compound	symmetry	system	theory	remark	result
ordered Hf0.5Zr0.5O2	#7	(H_i–F_O) defect complex, polar orthorhombic phase, Hf and Zr in alternate (001) planes, charge -1, spin 1/2, on the O site with 1 Hf and 2 Zr at a mean 2.11 Å, about C1 symmetry, nucleus: O with 2 Hf at 2.11 to 2.22 Å and 2 Zr at 2.15 to 2.27 Å, 2.15 Å from the atom with the most spin	HSE06	this charge is never the stable one	principal ¹⁷O hyperfine value (smallest in size) 2.02 MHz; principal ¹⁷O hyperfine value (middle in size) 2.42 MHz; principal ¹⁷O hyperfine value (largest in size) -7.55 MHz; core-polarization part of the isotropic ¹⁷O hyperfine coupling 1.66 MHz
gas-phase dissociative ionization e⁻ + TaCl3(OiPr) → TaCl2(OiPr)⁺ + Cl + 2 e⁻	-	-	r2SCAN-D4//ωB97X-D3(BJ)	not checked against measurements	thermochemical threshold energy at 0 K 11.01 eV
gaseous SiFCl2	-	name: dichlorofluorosilyl radical	binary-encounter-Bethe (BEB) theory on Hartree-Fock orbitals with an ωB97M-V threshold	not checked against measurements	electron-impact ionization rate coefficient (Maxwellian electrons, kT = 2 eV) 1.6e-16 m³/s; electron-impact ionization rate coefficient (Maxwellian electrons, kT = 3 eV) 1.4e-15 m³/s; electron-impact ionization rate coefficient (Maxwellian electrons, kT = 5 eV) 1e-14 m³/s; electron-impact ionization rate coefficient (Maxwellian electrons, kT = 10 eV) 5.9e-14 m³/s
reaction cyclo[C(CH2CH3)(Si)CHCHCHCH]* → (EtCp)* + Si* on Ru/Si-terminated CsCl-type RuSi(110)	-	-	harmonic transition-state theory on RPBE//rev-vdW-DF2	-	log10 of the forward rate constant in s⁻¹ (200 °C) 8.4; log10 of the forward rate constant in s⁻¹ (300 °C) 9.4; log10 of the forward rate constant in s⁻¹ (400 °C) 10.1; log10 of the backward rate constant in s⁻¹ (300 °C, per site at unit coverages) 11.2
Ti at the Σ9 (221)[1-10] symmetric tilt grain boundary in fcc Cu	-	substituting for Cu, 1.3 solute atoms per nm²	PBEsol + Landauer transport	the same calculation in r2SCAN missed its lab check on pure metals' clean boundaries; may not be converged	specific resistance added to the clean boundary's 0.156 fΩ m²; specific resistance 0.402 fΩ m²; mean electron reflection probability 31.4 %; Landauer conductance per area 0.7817 ×10¹⁵ S/m²
gas-phase ligand exchange between WOCl4 and AlH(CH3)2 to form WH(O)Cl3 and Al(CH3)2Cl	-	-	CCSD(T)//ωB97X-D3(BJ)	not checked against measurements	reaction enthalpy at 298 K -97.4 kJ/mol
amorphous InGaZnO4 of low density (4.75 g/cm³)	-	O atom (neighbours Zn at 2.00 Å (which has 4 O), In at 2.03 Å (6 O), In at 2.09 Å (5 O); 3.78 Å from the defect) at an O vacancy (charge 0; the missing O was bonded to 3 In; nearest metals In at 1.9 Å, In at 2.1 Å, In at 2.4 Å, Ga at 3.3 Å and Ga at 3.6 Å), 1 eV broadening, energy scale calibrated to ZnO's measured peak	r2SCAN with half a core hole	not checked against measurements; a learned potential made the glass	peak cross-section of the O K-edge absorption (1st of 3 peaks) 0.82 Mb; peak cross-section of the O K-edge absorption (2nd of 3 peaks) 1.14 Mb; peak cross-section of the O K-edge absorption (3rd of 3 peaks) 0.42 Mb
a single Mo adatom on W(211)	-	-	RPBE	the same calculation in r2SCAN+rVV10 missed its lab check on barriers	hopping diffusion barrier in the easiest direction 0.736 eV; hopping diffusion barrier in the second easiest direction 2.555 eV; barrier for exchange with a surface atom 1.814 eV
single Mg atom on freestanding monolayer 1H-WSe2 with one W and its six coordinating Se atoms removed	-	-	HSE06+rVV10 on r2SCAN+rVV10 geometries	the same calculation in r2SCAN+rVV10 missed its lab check; the empty opening is metastable	binding energy (at its deepest site, against the free atom, positive if bound) 4.05 eV; energy relative to an adatom on the pristine sheet (at its deepest site) -3.75 eV
zinc blende Al0.67Sc0.33N with Be on 4.17% of the cation sites and O on 4.17% of the anion sites	-	stress-free, one quasi-random Al30Sc16Be2N46O2 cell	HSE06 on r2SCAN+rVV10 geometries	not checked against measurements	highest filled level relative to the wurtzite phase's (aligned at the anions) -0.20 eV; lowest empty level relative to the wurtzite phase's (aligned at the anions) -0.74 eV
freestanding (111)-oriented ZrO2 thin film 5 cation layers thick, cut from the ferroelectric orthorhombic Pca2_1 phase	-	spontaneous polarization along c, positive termination takes up 1 OH⁻ and negative termination 1 H⁺, both per 46 Å²	r2SCAN+rVV10	not checked against measurements	polar displacement in the film's middle as a share of the bulk's (along the bulk's direction) 103 %; polar displacement of the cations relative to the anions in the film's middle (in-plane magnitude) 0.237 Å; polar displacement of the cations relative to the anions in the film's middle (toward the positive face) 0.181 Å
cubic In2O3	-	Fe_In, 6-fold O-coordinated In site, mean distance 2.19 Å, total magnetic moment 4 μB for q = +1 and 5 μB for q = 0	HSE06	-	transition level above valence band (+1/0) 0.74 eV; transition level below conduction band (+1/0) 1.86 eV
Ru	#194	C hopping between interstitial positions	RPBE on rescaled r2SCAN geometries	the same calculation in r2SCAN missed its lab check on diffusivities	migration barrier for diffusion in three dimensions (without zero-point energy) 1.51 eV; migration barrier for diffusion in three dimensions (with zero-point energy from r2SCAN) 1.50 eV
the gas-phase dissociation IF4⁻ → IF3⁻ + F	-	-	ωB97M-V//ωB97X-D3(BJ)	not checked against measurements	dissociation energy at 0 K 3.90 eV
zinc-blende SiC (3C, F-43m) with 3.12% In substitution on the C sublattice (1.5×10²¹ dopants/cm³)	-	neutral dopants in a periodic supercell, undoped r2SCAN lattice parameters, without SOC	HSE06 on r2SCAN geometries	not checked against measurements	band velocity relative to the undoped band's (corrected for the array's band folding, valence band, at the level that one hole per dopant would reach) 0.93; spectral weight kept by the unfolded band (valence band, at the level that one hole per dopant would reach) 69 %; share of the band on In (valence band, at the level that one hole per dopant would reach) 0.9 %; share of the band on the replaced atom before doping (valence band, at the level that one hole per dopant would reach) 2.3 %
a-HfO2 (6.7 OH/nm²)	-	reaction OH* + Hacac → acac* + H2O (Hacac = acetylacetone (enol)), 1.19 nm² supercell, gas pressure 10 Pa	transition-state theory on ωB97M-V//r2SCAN+rVV10	r2SCAN+rVV10 missed its lab check on sticking probabilities; one patch of a glass that a learned potential made	log10 of the net rate per site in s⁻¹, ignoring competing reactions (150 °C) 4.4; log10 of the net rate per site in s⁻¹, ignoring competing reactions (250 °C) 4.4; log10 of the net rate per site in s⁻¹, ignoring competing reactions (350 °C) 4.3; log10 of the net rate per site in s⁻¹, ignoring competing reactions (450 °C) 4.3